DFT results

RPBE on r2SCAN+rVV10 geometries run on isolated Sr atom on a suspended pristine GaS monolayer (remark: not checked against measurements; a trap on the path costs more to leave) finished: out-of-plane migration barrier through the layer from the landing site = 3.54 eV
transition-state theory on optB88-vdW//r2SCAN+rVV10 run on non-crystalline TiO2 with 4.1 surface OH groups per square nanometer, reaction Ru(C6H6)(chd) → Ru(C6H6)* + chd (Ru(C6H6)(chd) = (benzene)(1,3-cyclohexadiene)ruthenium), surface cell area 1.46 nm², p = 10 Pa (remark: r2SCAN+rVV10 missed its lab check on sticking probabilities; a higher saddle may lie on the way; a lower path may exist; an upper limit; its electronic state is in doubt; one patch of a glass that a learned potential made; other bonds change too; with estimated vibrations) finished: log10(r_net / s⁻¹) per site at 150 °C, competing reactions neglected = -14.8, log10(r_net / s⁻¹) per site at 250 °C, competing reactions neglected = -11.2, log10(r_net / s⁻¹) per site at 350 °C, competing reactions neglected = -9.1, log10(r_net / s⁻¹) per site at 450 °C, competing reactions neglected = -7.5
CCSD(T)//ωB97X-D3(BJ) run on polar dissociation of an isolated AlCl3(NH3) molecule to AlCl3⁻ and NH3⁺ by electron impact (remark: not checked against measurements) finished: 0 K thermochemical limit for the reaction = 10.39 eV
r2SCAN+rVV10 run on single Fe adatom on a free-standing pristine 1T-PtS2 monolayer (remark: not checked against measurements; assumes that the spin changes freely) finished: barrier to cross the sheet from its most stable binding site = 1.91 eV